Simulation summary

formula	space group	case	functional	remark	result
BaNiZn2	Cmcm	-	r2SCAN	-	square root of the mean-square Fermi velocity 0.51 ×10⁶ m/s; Allen–Dynes logarithmically averaged phonon energy 11 meV; coupling-weighted RMS phonon energy 13 meV; λ⟨ω²⟩ 75 meV²; median phonon energy weighted by α²F(ω)/ω 11 meV; maximum phonon energy 28 meV
Zn2SnSiAs4	I-4	-	r2SCAN	signs depend on the cell's orientation	ionic contribution to the Pockels coefficient r41 -0.59 pm/V; ionic contribution to the Pockels coefficient r63 -0.62 pm/V; ionic contribution to the Pockels coefficient r51 -0.04 pm/V; ionic contribution to the Pockels coefficient r13 -0.13 pm/V
Ga2Te5	I4/m	electrons	HSE06 + SOC	-	peak τ-scaled power factor σS²/τ at room temperature 18 ×10¹⁰ W/(m K² s); peak τ-scaled power factor σS²/τ at 600 K 50 ×10¹⁰ W/(m K² s); peak τ-scaled power factor σS²/τ at 900 K 78 ×10¹⁰ W/(m K² s)
lanthanum chromite (LaCrO3)	R-3c	temperature: 600 K	r2SCAN+U	-	phonon frequency below which 50% of the heat is carried for a grain size of 100 nm 189 cm^-1; phonon frequency below which 90% of the heat is carried for a grain size of 100 nm 410 cm^-1
octalithium silicate (Li8SiO6)	P63cm	temperature: 600 K	r2SCAN	-	phononic part of the thermal conductivity 4.4 W/mK; phonon thermal conductivity of the isotopically pure crystal 4.4 W/mK; lattice thermal conductivity at a crystallite size of 100 nm 3.8 W/mK; phonon thermal diffusivity D_ph 1.1 mm²/s; isochoric volumetric heat capacity 4.17 MJ/(m³ K); anharmonic linewidth/frequency (heat-capacity-weighted, %) 5.2
2H delafossite silver aluminate	-	-	r2SCAN	-	average second-order on-site IFC of Ag atoms 160 N/m; average second-order on-site IFC of Al atoms 307 N/m; average second-order on-site IFC of O atoms 258 N/m
monoclinic Ba2CoSi2O7	-	-	r2SCAN+U	-	vibrational Helmholtz energy A_vib at 50 K 74 meV atom⁻¹; vibrational Helmholtz energy A_vib at 100 K 72 meV atom⁻¹; vibrational Helmholtz energy A_vib at 200 K 61 meV atom⁻¹; vibrational Helmholtz energy A_vib at 298 K 43 meV atom⁻¹; vibrational Helmholtz energy A_vib at 600 K -47 meV atom⁻¹; vibrational Helmholtz energy A_vib at 1000 K -220 meV atom⁻¹
Ag6SiO4(SO4)	I41/amd	-	r2SCAN + SOC	The undoped crystal's own electrons and holes change the coefficient by 10 μV/K or more up to 10¹⁹ per cm³ at 300 K, up to 10²⁰ at 600 K and up to 10²⁰ at 900 K, and the second set's often at heavier doping and lower temperature too. Those values, of which some even have their sign reversed, hang on the gap, and on giving electrons and holes the same relaxation time. r2SCAN usually makes a gap too narrow. HSE06 gives these bands a gap of 0.90 eV	σ_a/τ (undoped, 300 K) 0.22 ×10¹⁸ per Ω m s; σ_a/τ (undoped, 600 K) 1.3 ×10¹⁸ per Ω m s; σ_a/τ (undoped, 900 K) 3.0 ×10¹⁸ per Ω m s; undoped electrical conductivity over relaxation time along the c axis at room temperature 0.27 ×10¹⁸ per Ω m s; undoped electrical conductivity over relaxation time along the c axis at 600 K 1.7 ×10¹⁸ per Ω m s; undoped electrical conductivity over relaxation time along the c axis at 900 K 4.0 ×10¹⁸ per Ω m s
La6WO12	R-3	hole carriers	r2SCAN + SOC	The holes are so heavy that they may hop rather than move in bands, which the calculation assumes	thermoelectric power (TEP) at 600 K with doping of 1e+18 per cubic centimetre 830 μV K⁻¹; thermoelectric power (TEP) at 600 K with doping of 1e+19 per cubic centimetre 632 μV K⁻¹; thermoelectric power (TEP) at 600 K with doping of 1e+20 per cubic centimetre 433 μV K⁻¹; thermoelectric power (TEP) at 600 K with doping of 1e+21 per cubic centimetre 233 μV K⁻¹
Ti3P-type Ta3Si	-	temperature: 300 K	r2SCAN	-	force from third-order IFCs as % of that from second-order IFCs at classical thermal displacements 11; percent 4-phonon contribution to τ⁻¹ of heat-carrying phonons 6; off-diagonal contribution to lattice thermal conductivity in percent 1
AgNiO(AsO4)	P-1	-	r2SCAN+U	without LO-TO splitting	maximum zone-center phonon frequency (no LO-TO splitting) 840 cm^-1
Ag2Ga2Se3S	C2	-	r2SCAN	-	refractive index for light polarized at θ = 87° from z and φ = 0° from x 2.672; refractive index for light polarized at θ = 3° from z and φ = 180° from x 2.715; refractive index for light polarized along the b axis 2.726
CaMnSnO4	Imma	-	r2SCAN+U	-	average second-order on-site IFC of Ca atoms 162 N/m; average second-order on-site IFC of Mn atoms 130 N/m; average second-order on-site IFC of Sn atoms 406 N/m; average second-order on-site IFC of O atoms 176 N/m
Sr2ZnBiP	P21/m	at 300 K	r2SCAN+rVV10	-	phononic part of the thermal conductivity 1.8 W/mK; phonon thermal conductivity of the isotopically pure crystal 1.8 W/mK; lattice thermal conductivity at a crystallite size of 100 nm 1.3 W/mK; phonon thermal diffusivity D_ph 1.4 mm²/s; isochoric volumetric heat capacity 1.30 MJ/(m³ K); anharmonic linewidth/frequency (heat-capacity-weighted, %) 1.6
AgIn4SbSe8	R3m	-	r2SCAN+rVV10	without LO-TO splitting	maximum zone-center phonon frequency (no LO-TO splitting) 219 cm^-1
antiperovskite La3InC	-	-	r2SCAN	has imaginary modes; without LO-TO splitting	maximum zone-center phonon frequency (no LO-TO splitting) 133 cm^-1